Calculated properties

- Ba2NiPtO6 (space group P31m), no spin: r2SCAN+U V/N 14.4 Å3/atom